DFT results

| Compound | Symmetry | Theory | Remark | Energy of formation [eV/atom] |
|---|---|---|---|---|
| HfTiC | P4/nmm | PET-MAD-S 1.6 (machine-learned potential) | - | -0.38 |
| MgSnN2 | Cm | PBEsol+D3 | doubtful: it includes the strain energy of another functional's geometry | -0.47 |
| Sn5C4Si | Cm | SevenNet-0 (machine-learned potential) | - | 0.68 |
| CaAg6Ge2 | P4/mmm | MACE-MPA-0 (machine-learned potential) | - | -0.16 |
| MgHg2ZnTe4 | I-4 | MACE-MPA-0 (machine-learned potential) | - | -0.43 |
| CuNbN2 | R-3m | RPA@r2SCAN | - | -0.43 |
| NaCdInCl6 | P312 | DFT-r2SCAN | - | -1.53 |
| SrMg5Pb2O | Cm | DFT-r2SCAN | - | -0.67 |
| HgCdSeTe | P3m1 | SevenNet-0 (machine-learned potential) | - | -0.36 |
| BaLaTi2N5 | P4/mmm | SCAN | doubtful: it includes the strain energy of another functional's geometry | -1.35 |
| Y2FeCo3 | R-3m | N12 | - | -0.17 |
| CH2P4 | P1 | r2SCAN+D3(BJ) | - | 0.24 |